Simulation summary

[r²SCAN] Hf2Ti2C3N in R-3m (remark: doubtful: it includes the strain energy of another functional's geometry): ΔEf = -1.31 eV per atom
[r²SCAN+D3(BJ)] NbW2MoS8 in P-6m2, neutral Nb interstitial, 36-atom cell: DOS near EF (about ±0.4 eV) = 0.361 states/eV per atom
[GGA-PBEsol] Mg3Bi in Pm-3m, (111) facet, film 7.9 angstroms in thickness: surface energy per unit area = 0.53 J m-2
[PET-OMat-S (machine-learned potential)] ordered Ta0.5Nb0.5C in P-6m2, (11-20) facet, film 3.7 angstroms in thickness: surface energy per unit area = 1.89 J m-2
[PET-OMat-S (machine-learned potential)] manganese phosphide (MnP) in Pnma, (001) facet, film 11.6 angstroms in thickness: surface energy per unit area = 1.87 J m-2
[GGA-PBEsol] CdGeN2, (11-20) film, about 8 Å thick (on the ordered crystal's own axes), with Pb for the outermost Cd: electron affinity χ = 4.16 eV
[GGA-PBE] Li2Mg4PtNi in R-3m: DOS near EF (about ±0.4 eV) = 0.407 states/eV per atom
[r²SCAN+SOC] MoNbAs2 in P-3m1, (10-10) facet, film 11.5 angstroms in thickness: work function = 4.65 eV
[vdW-DF-C09] ferric oxide (Fe2O3) in R-3c, (10-11) facet, film 7.8 angstroms in thickness: net magnetic moment μ = 0.77 Bohr magnetons per atom
[r²SCAN+rVV10] PtSnMoSe6 in R3, 2D slab, thickness 1 layer (remark: doubtful): electron affinity χ = 4.93 eV
[GGA-PBE] AlB4N3P2 in Cm, neutral N vacancy defect (site 2 of 3), 30-atom supercell: DOS near EF (about ±0.4 eV) = 0.132 states/eV per atom
[GGA-PBEsol] HfSiC2 in R3m, neutral Si self-interstitial, 28-atom supercell: maximum host-atom displacement = 0.230 angstrom
[GGA-PBE] GeSi5 in Imm2, (100) surface, 7.8 Å film, hydrogen-capped: VBM depth below vacuum = 4.69 eV
[rVV10] MgSn2GeO4 in Pm: average distance between Sn and its 4 nearest neighbours = 2.251 angstrom, average distance between Ge and its 4 nearest neighbours = 2.117 angstrom
[GGA-PBE] hexagonal gadolinium chloride, (0001) facet, film 8.1 angstroms in thickness: VBM depth below vacuum = 7.18 eV
[HSE] SnGeTeSe, sheet (remark: doubtful): electron affinity χ = 3.49 eV